With HSE06, we obtain for an N vacancy near the interface of Si3N4 on the polar faces of Al0.25Ga0.75N (1.5 Å into the amorphous Si3N4 from interface 1, the metal face, (0001), of Al0.25Ga0.75N against Si3N4, at a site bonded to 1 Ga + 2 Si) (remark: one site in one model; the defect moves or rebonds away from this site) a net spin polarization N↑ − N↓ in charge state +1 of 0.00 μB and a shortest Si-Si distance across the vacancy in charge state +1 of 2.47 Å.
Calculations on Y on Hf's site next to Y on Hf's site in HfO2 (Pca21) (charge -1, spin 1/2, about C1 symmetry, nucleus: Hf with 7 O at 2.05 to 2.21 Å, 2.12 Å from the atom with the most spin) with PBEsol on HSE06 geometries (remark: this charge is never the stable one; the electron may be partly the host's own) yield a Voronoi atomic spin population ρ of -0.009 electrons.
With PBEsol on HSE06 geometries, we obtain for Sb replacing N in w-aluminium nitride (charge +3, spin 3/2, about C3v symmetry, nucleus: N with 4 Al at 1.83 to 1.92 Å, 3.17 Å from the atom with the most spin, mean of 6 alike) (remark: the ground state is unsure; the sign means little, as η is near 1) a ¹⁴N nuclear quadrupole coupling constant of -0.30 MHz.
Calculations on an O atom (bonded to 1 In and 2 Ga at 1.86 to 2.15 Å) in amorphous InGaZnO4 (cooled at 3 K/ps) (defect-free, quenched sample 6) with r2SCAN (remark: such values missed their lab check; a learned potential made the glass) yield a NQCC C_Q for ¹⁷O of 4.00 MHz and a η (EFG) of 0.71.
With RPBE//r²SCAN+rVV10, we obtain for the etch step *GaF2 + HF(g) → *GaF2-F + H (on 1 As), where F is shared with Ga (HF splitting its H-F bond; once the site has reacted with 2 HF) on GaAs(110) (clean surface) (supercell cross-section 1.35 nm²) (remark: not checked against measurements; a barrierless path may exist; the molecule first splits at other atoms) an E<sub>a</sub> from an intermediate of 0.58 eV, a barrier height relative to the separated reactants of -0.07 eV and a reverse barrier height (from an intermediate state) of 0.57 eV.
Calculations on the reaction Cu(iPr-amd)* → Cu(CH3CH(CH3)NC(CH3)NC(CH3)CH3)* + H* on Al/Cu-terminated θ-CuAl2(101) (iPr-amd: N,N'-diisopropylacetamidinate) with rev-vdW-DF2 yield a C–H distance in the transition state, breaking bond of 1.96 Å, an imaginary frequency of the transition state (magnitude, rigid slab) of 601 cm-1, a transition-state net Bader charge of the adsorbate of -1.75 e and a zero-point energy correction to the forward activation energy of -0.26 eV.
Calculations on Tc on Ga's site in beta-Ga2O3 (C2/m) (charge +3, spin 1/2, on the Ga site with 4 O at a mean 1.84 Å, about Cs symmetry, nucleus: Tc with 4 O at 1.73 to 1.76 Å, part of the defect and with the most spin) with PBEsol on HSE06 geometries (remark: transition-metal guests' couplings missed their lab check; the orbital term is left out, and may be large) yield an a<sub>iso</sub> for technetium-99 of -55.4 MHz and a technetium-99 anisotropic hyperfine coupling b (A∥ = a + 2b) of 110 MHz.
With r2SCAN, we obtain for an O atom (bonded to 1 Ga and 2 Zn; 2.89 Å from the defect) (the lower in shift of 2 such) at interstitial H (charge -1; as H on metal; nearest metals Zn at 1.6 Å, Ga at 2.2 Å, Ga at 2.6 Å, Ga at 3.0 Å and Zn at 3.1 Å) in amorphous In-Ga-Zn-O (In:Ga:Zn = 1:1:4) (remark: not checked against measurements; a learned potential made the glass; usually not the lowest form at this charge; includes a lasting rearrangement of the glass; without the cell's charged background, about 0.2 eV higher per unit of positive charge; with the core hole its sign may differ) an initial-state ΔBE(O 1s) vs. the O mean in the defect-free film of -0.69 eV and an initial-state chemical shift of the O 1s XPS binding energy from the same atom's defect-free value of -0.20 eV.
With DD-PBE0 on HSE06 geometries, we obtain for C replacing O paired with Ga replacing Hf in hafnium zirconate (HfZrO<sub>4</sub>) (Pc, monoclinic) (polar orthorhombic phase, Hf and Zr in alternate (001) planes, charge 0, spin 1/2, on the O site with 2 Hf and 1 Zr at a mean 2.11 Å, about C1 symmetry, nucleus: Zr with 7 O at 2.08 to 2.24 Å, 3.1 Å from the atom with the most spin) (remark: this charge is never the stable one; the isotropic part is numerically unsure by about 3 MHz; the isotropic part lacks core polarization) an isotropic hyperfine parameter a for zirconium-91 of -14.3 MHz.
Calculations on the reaction B-O + H2S → B-SH + H-O of one molecule with one B-O bond in BPSG (Si<sub>28</sub>B<sub>6</sub>P<sub>4</sub>O<sub>75</sub> model, Si:B:P = 14:3:2) (minimum over the sampled bonds of this type) with r²SCAN on r²SCAN+rVV10 geometries (remark: barely checked against measurements; the glass is a bond-switching model; probably about 0.2 eV too low, to judge by coupled cluster on molecules; the attacked bond doesn't fully break; a higher saddle may lie on the way) yield a transition-state energy relative to the gas-phase molecule and pristine glass of 1.32 eV.
Calculations on Ir replacing Ge in rutile germanium(IV) oxide (spin-polarized, total moment 2 μB at charge state +1 and 1 μB at charge state 0) with HISS yield a ΔQ (+1/0) of 0.88 amu^½ Å and a largest single-atom relaxation between charge states +1 and 0 of 0.04 Å.
With r²SCAN+rVV10, we obtain for the band of the N-H stretch of NH bonded to two Si (2 modes per cell) at the reacting site after the step N-H* + Hf(NMe2)4 → N-Hf(NMe2)3* + HNMe2 on β-Si<sub>3</sub>N<sub>4</sub>(10-10) with NH<sub>2</sub> and NH coverages of 4.5 and 4.5 nm⁻² (supercell cross-section 1.3 nm²) (remark: the product may have lower forms) a ⟨d⟩ of the stretching bonds of 1.012 Å and a bond-projected interatomic force constant in Cartesian coordinates of 41.8 eV/Å².